Calculated properties

| Formula | Space group | Case | Method | Mean distance to the nearest neighbour [Å] | Distance between the film's outermost nuclei [Å] | Shortest distance between two atoms [Å] |
|---|---|---|---|---|---|---|
| InGa2P3 | No. 36 | (1 1 0) slab, 3.9 Å film | PBE | 2.346 | 3.188 | 2.314 |